We ran RPBE//rev-vdW-DF2 on the reaction Ru(EtCp)(dmpd)* → Ru(cyclo[C(CHCH3)CHCHCHCH])(dmpd)* + H* on Ru(10-11) (dmpd: 2,4-dimethylpentadienyl) and found that its energy of the transition state relative to the gas-phase reactant is 1.05 eV.